DFT results

Calculations on Ag3Pd3Sn2 (P-6m2) with MACE-MPA-0 (machine-learned potential) yield a bulk modulus of 97 GPa.
Calculations on Sn2GeSiO8 (Cmm2) with MACE-MPA-0 (machine-learned potential) yield a bulk modulus of 200 GPa.
Calculations on Li$_{2}$TaSbO$_{6}$ (R$\bar{3}$, No. 148) with GGA-PBEsol yield a bulk modulus of 156 GPa.
With PET-OMat-S (machine-learned potential), we obtain for Sn3Ge3N8 (R3) a bulk modulus of 122 GPa.
Calculations on BaSrTa$_{2}$O$_{6}$ (Amm2, No. 38) with MACE-MPA-0 (machine-learned potential) yield a bulk modulus of 121 GPa.
With GFN1-xTB (tight binding), we obtain for PbSi3C4 (Amm2) a bulk modulus of 176 GPa.
With PBE+D3, we obtain for K2IBr (P4/mmm) a bulk modulus of 14 GPa.
Calculations on ordered Ta$_{0.5}$Nb$_{0.5}$C (P$\bar{3}$m1, No. 164) with GGA-PBE yield a bulk modulus of 291 GPa.